Computed values

r2SCAN's harmonic phonons run on ordered chalcopyrite P2SnZn finished: zero-point renormalization of the band gap at fixed lattice parameters (r2SCAN phonons) = -51 meV, electron–phonon band gap shift at 300 K from r2SCAN phonons, excluding thermal expansion = -113 meV
r2SCAN's harmonic phonons run on Ca2CdN2 (calcium cadmium nitride) [I4/mmm, tetragonal] finished: zero-point renormalization of the band gap at fixed lattice parameters (r2SCAN phonons) = -151 meV, electron–phonon band gap shift at 300 K from r2SCAN phonons, excluding thermal expansion = -173 meV